DFT results

Ti4B3C in Cm / RPA@r²SCAN (remark: doubtful: the cell and its end members may not have kept one structure) / excess enthalpy over a mechanical mixture of Cmcm TiB and Cmcm TiC: 67.78 meV per atom